With PBEsol on HSE06 geometries, we obtain for Mg on Si's site next to Si on C's site in 4H-SiC (P63mc) (4H polytype, charge -1, spin 1/2, on the quasi-cubic site of C and the quasi-cubic site of Si, about C3v symmetry, nucleus: Si with 3 Si at 2.17 Å and 1 Mg at 2.40 Å, part of the defect and with the most spin) (remark: the isotropic part lacks core polarization) an isotropic ²⁹Si hyperfine coupling a of -253 MHz and an axial ²⁹Si hyperfine coupling b (A∥ = a + 2b) of -52.6 MHz.
With DD-PBE0 on HSE06 geometries, we obtain for substitutional Au paired with a Cr interstitial in diamond cubic Si (No. 227) (charge -1, spin 2, about Cs symmetry, nucleus: Si with 4 Si at 2.31 to 2.36 Å, 4.8 Å from the atom with the most spin, mean of 2 alike) (remark: sensitive to the k-mesh; the isotropic part lacks core polarization) an isotropic ²⁹Si hyperfine coupling a of -9.63 MHz and an axial ²⁹Si hyperfine coupling b (A∥ = a + 2b) of -0.33 MHz.